Computed values

With r²SCAN+rVV10, we obtain for the band of the bend of CH bonded to two C and Ru (the 2nd highest in wavenumber of 5 such; one mode per cell) at the reacting site before the step O-Ru(C5H5)* + H2O + H2O → O-Ru(OH)* + CpH + H2O (earlier: RuCp2 binds at O-H and loses Cp as CpH) on (101)-oriented alpha-cristobalite SiO<sub>2</sub> with 4.9 Q3 Si-OH surface sites per nm² (computational cell 1.6 nm² in area) (remark: such values missed their lab check in r2SCAN+rVV10) a harmonic vibrational frequency of 1257 cm^-1 and a harmonic frequency of the deuterated isotopologue (D replacing H) of 986 cm^-1.